Simulation summary

DFT (r2SCAN) run on Fe3CdAlB3 in Cmcm finished: volume = 10.1 Å³/atom
DFT (r2SCAN) run on cerium osmium boride CeOs₂B₂ in No. 139 finished: formation energy = -0.41 eV/atom